Calculated properties

## TiHfPb2O6 (I4mm), under an applied pressure of 5 GPa
PBEsol results
remark: doubtful
CBM effective mass: 0.80 m_0

## Pt2Co3Mn3 (P4mm), biaxial ε_∥ = +2%, (001) plane
PBE results
remark: not the ground state
a-axis length: 3.861 Å
unit-cell edge length c: 7.250 Å
theoretical density: 11.24 g/cc
average nearest-neighbour interatomic distance: 2.572 Å
minimum distance from Mn to its nearest neighbors: 2.574 Å
largest Mn–ligand distance in the first coordination shell: 2.817 Å

## In3P2As (Imm2), +4.5% strain applied along the [100] axis
GFN1-xTB (tight binding) results
strain energy E_s: 9.920 meV per atom
stress along the uniaxial loading direction (positive for tension): 2.637 GPa

## FeNaO2 (R-3m), ↑↓↑↓ spin stacking of (11-20) planes
rev-vdW-DF2 results
remark: doubtful
electronic DOS in a window of about ±0.4 eV centered on the Fermi energy: 0.655 states/eV per atom

## LiNbO3-type TaLiO3, uniaxially strained by +1% along [11-20], zero transverse strain
CHGNet 0.3.0 (machine-learned potential) results
strain energy E_s: 0.613 meV per atom
stress along the uniaxial loading direction (positive for tension): 1.774 GPa

## SnHf5N6 (C2/m), biaxial ε_∥ = +1.2%, (010) plane
vdW-DF-cx results
electronic DOS in a window of about ±0.4 eV centered on the Fermi energy: 0.278 states/eV per atom

## NiNa2O2 (Immm), +1% strain applied along the [100] axis
LDA results
lowest optical phonon frequency at Γ (imaginary shown as negative): 148.8 cm-1

## Pt5Rh3 (I4/mmm), +0.5% biaxial strain in the (001) plane
PBEsol results
relative change in the (001) interplanar spacing: -0.581 %